Calculations on a Cl atom occupying an O lattice site complexed with an O interstitial (Cl_O–O_i) in monoclinic ZrO2 [P21/c] (charge -2, spin 1/2, on the O site with 3 Zr at a mean 2.09 Å, about C1 symmetry, nucleus: Zr with 7 O at 2.05 to 2.28 Å, 5.63 Å from the atom with the most spin) with HSE yield an integrated spin magnetization in the atom's Voronoi volume of 0.004 electrons, a l = 0 projected spin population in the atom's PAW sphere of 0.001 electrons and a d-projected spin magnetization within the atom's PAW sphere of 0.003 electrons.

Calculations on N on Si's site near the interface of pseudomorphic Si0.75Ge0.25 on Si(001) (0.3 Å into the Si0.75Ge0.25 from interface 1) with r²SCAN (remark: one site in one model; shallow levels aren't counted) yield an equilibrium charge state with EF = E_VBM of Si0.75Ge0.25 of 0.00 e and a stable charge state at the CBM of Si0.75Ge0.25 of -1 e.

With LC-ωPBE-D3(BJ)/SMD//B3LYP-D4, we obtain for the aqueous cleavage of the Ge-Ge bond of GeH2(GeH3)-GeH3 (a cluster model of germanium) by water (4 further explicit waters, in pure water, direct path with no adduct) (remark: this method missed its lab check; the change with temperature is unreliable; ωB97M-V's barriers for Ge and SiGe are far above those from measured etch rates) a lg(k/s⁻¹) per bond from Eyring theory in pure H2O at 80 °C of -15.3 and a lg(k/s⁻¹) per bond from Eyring theory in pure H2O at 160 °C of -11.8.

Calculations on the reaction Si-O + HF → Si-F + H-O of one molecule with one Si-O bond in non-crystalline CaMgSi2O6 (mean over 3 typical bonds) with r2SCAN on r2SCAN+rVV10 geometries (remark: the same calculation in r2SCAN+rVV10 missed its lab check on reaction energies; a learned potential made the glass; the search is unsure in glasses with a metal; many such bonds gave no path) yield a ΔEr with respect to the isolated gas molecule and the empty glass host (exothermic if < 0) of 0.02 eV.

Calculations on a La atom occupying an Al lattice site complexed with an interstitial Cu atom (La_Al–Cu_i) in α-Al2O3 [R-3c] (charge 0, spin 1/2, about C1 symmetry, nucleus: La with 9 O at 2.15 to 2.95 Å, part of the defect, 2.78 Å from the atom with the most spin) with HSE (remark: hardly checked against measurements for such a metal; this charge is never the stable one; the isotropic part lacks core polarization) yield a smallest-magnitude principal value of the HFC tensor A(¹³⁹La) of 108 MHz, an intermediate-magnitude principal value of the HFC tensor A(¹³⁹La) of 113 MHz and a largest-magnitude principal value of the HFC tensor A(¹³⁹La) of 169 MHz.

With r²SCAN, we obtain for an O atom (bonded to 3 In and 1 Ga; 2.37 Å from the defect) at an O vacancy holding one H (charge -1; as H on metal; the missing O was bonded to 2 In and 1 Ga; nearest metals Ga at 1.6 Å, In at 1.6 Å, In at 2.8 Å, Ga at 3.2 Å and Zn at 3.5 Å) in amorphous multicomponent oxide with In, Ga and Zn cations in a mole ratio of 2:1:2 (remark: such values missed their lab check; a learned potential made the glass; it may ionize in a larger cell; metals trap two of the electrons, and in HSE06 such forms are almost never as stable as charge +1) a ¹⁷O QCC (C_Q) of -1.21 MHz and a quadrupole asymmetry parameter η of 0.45.

With rev-vdW-DF2, we obtain for Pt(PF3) adsorbed on Si-terminated PtSi(011) (b < a < c) precovered with 12.7 Pt nm⁻² (1.58 nm² cell) (remark: the surface itself rearranges; the layer rearranges into a lower form than its reference; an adsorbed state may be short-lived; the layer is metastable) a minimum adsorbate–surface Pt–Si distance of 2.46 Å, a minimum Pt(ads)-Pt(surf) bond distance of 2.63 Å, an internal Pt-P bond length of the adsorbate of 2.15 Å and an internal F-P bond length of the adsorbate of 1.57 Å.

With r2SCAN+rVV10//rev-vdW-DF2, we obtain for formation of cyclo[CCH(O)CH2CH2CCHCHCH]* and H* from cyclo[CCH(O)CH2CH2CCHCHCH2]* on the Rh(100) facet (remark: the same calculation in rev-vdW-DF2 missed its lab check) an activation energy from the adsorbed reactant of 0.54 eV.